First-principles data

Within r²SCAN, a neutral K vacancy in Rb3KH4 [Pm-3m] (32-atom cell) (remark: doubtful: the moment doesn't fit the electron count, so bands are partly filled on this k-mesh) is found to have a computed widest gap near the Fermi level of 3.330 eV and a computed gap between filled and empty levels of 0.000 eV.
Within r²SCAN, a (101) slab of tetragonal Ti4NbCo5 [P4/mmm, No. 123] (thickness t = 11.4 Å) (remark: doubtful) is found to have a surface energy of 2.77 J/m2.
Within rMS-RPBEl, orthorhombic Ti2Co3NiAl10 [Amm2, No. 38] (remark: doubtful: it includes the strain energy of another functional's geometry) is found to have an energy of formation of -0.51 eV/atom.
hexagonal Ca2YGa6 [P6/mmm, No. 191] was studied in DFT-LDA (remark: without LO-TO splitting), where its top optical phonon equals 256 cm-1.
The (11-20) surface of NiAgAl3 [R3m] (8.5 Å film) was studied in HSE12s, where its work function equals 4.09 eV.
Within r²SCAN, a neutral Ru antisite on the Nb site (Ru_Nb) in tetragonal NbMnRu2 [P4/mmm, No. 123] (32 atoms per supercell) is found to have a density of states within about 0.4 eV of the Fermi level of 0.625 states/eV per atom, a spin polarisation near the Fermi level of 51.36 %, a net spin moment of the cell of 34.44 μB and a largest spin moment on one atom of 3.782 μB.
The (001) surface of Zr3Au2Zn4 [C2/m] (21.0 Å film) was studied in HSE, where its computed band gap equals 0.00 eV.
Within HSE12s, a (010) slab of orthorhombic MgZn3O4 [Cmcm, No. 63] (thickness t = 7.8 Å) (remark: doubtful: it includes the strain energy of another functional's geometry) is found to have a surface energy of 2.86 J/m2.